DFT results

NaAgCeCl6 (P-31c) by r²SCAN+rVV10 => distance to the next valence band 0.00 eV
La₂ZrSe₅ (Pnma, #62) by r²SCAN + SOC => valence spin splitting 0.00 meV, valence spin splitting coefficient α 0.00 eV Å, conduction spin splitting 0.00 meV, conduction spin splitting coefficient α 0.00 eV Å
Hf₃Pd₄In₂ (P-3m1, #164) by DFT (r2SCAN) => plasma frequency 2.22 eV, rms Fermi velocity 2.82 ×10⁵ m/s, resistivity times mean free path 30.6 ×10⁻¹⁶ Ω m², lowest plasma frequency 2.07 eV, highest plasma frequency 2.49 eV, resistivity times mean free path along best axis 26.7 ×10⁻¹⁶ Ω m²
C₉H₂₁O₄P (P6₃, #173) by hybrid DFT (HSE06) => calculated least direct gap 7.32 eV, calculated band gap with spin-orbit coupling 7.17 eV
Mg₆Ga₈Al (R-3, #148) by DFT (r2SCAN) => resistivity times mean free path along worst axis 12.9 ×10⁻¹⁶ Ω m²
AgIn (P-6m2, #187) by DFT (r2SCAN) => mean Bader basin volume (Ag) 20.2 Å³, mean Bader basin volume (In) 20.9 Å³
Na3CeHo2S6 (C2/m) by r²SCAN shifted to the HSE06 gap (remark: 4f levels left out) => onset of direct absorption at 1 per μm 3.06 eV, calculated onset above band gap 0.12 eV, onset of direct absorption at 10 per μm 5.53 eV, direct absorption at 589 nm 0.00 per μm, efficiency of an ideal solar cell 0.5 μm thick by direct absorption 2.9 %
Y₅Pd₂In₄ (Pbam, #55) by DFT (r2SCAN) (remark: metallic, and in good metals electrons carry most of the heat) => bulk over shear modulus 1.91, longitudinal sound speed 4.21 km/s, transverse sound speed 2.34 km/s, mean sound speed 2.60 km/s, Debye temperature 267 K, minimum lattice thermal conductivity 0.59 W/(m K)
CaBiAlO₄ (Cmcm, #63) by r²SCAN shifted to the HSE06 gap => refractive index at long wavelengths 2.08, electronic permittivity 4.31, refractive index at 589 nm 2.16, birefringence at long wavelengths 0.074, birefringence at 589 nm 0.069, Abbe number 16
ScRu₂Al₂ (P4/mbm, #127) by DFT (r2SCAN) => electrons per atom (filled shells, Sc 3d) 1.7, band centre from the Fermi level (filled shells, Sc 3d) -2.32 eV, electrons per atom (filled shells, Ru 4d) 7.6, band centre from the Fermi level (filled shells, Ru 4d) -2.38 eV, electrons per atom (filled shells, Al 3p) 2.1, band centre from the Fermi level (filled shells, Al 3p) -3.64 eV
Sc₄RuGa₃ (Pmm2, #25) by DFT (r2SCAN) => absorption of a small sphere in water (400 to 700 nm) 17 μm²/μm³, absorption of a small sphere in water (700 to 1350 nm) 5.2 μm²/μm³
Sc₂Ti₂Sn₂O (I4/mmm, #139) by DFT (r2SCAN) => net moment 0.0 μB per atom
C₂₂H₁₆Ag₄N₁₄O₁₂ (P-1, #2) by r²SCAN+rVV10 => mean electron mass 5.00 electron masses
MnNi4Cu (P21/m) by DFT (r2SCAN) => states at the Fermi level per eV per atom of its element (Mn 3d) 0.27, states at the Fermi level per eV per atom of its element (Ni 3d) 0.77, states at the Fermi level per eV per atom of its element (Cu 3d) 0.18
Tl₅CrSe₄ (C2/m, #12) by r²SCAN+rVV10 => sizes of spin moments (with spin-orbit coupling, Cr) 3.01 μB
MgPdAg₂ (P4/mmm, #123) by DFT (r2SCAN) => interband ε2 (0.5 eV) 48, interband ε2 (0.75 eV) 42, interband ε2 (1 eV) 31, interband ε2 (1.25 eV) 24, interband ε2 (1.5 eV) 21, interband ε2 (2 eV) 7.5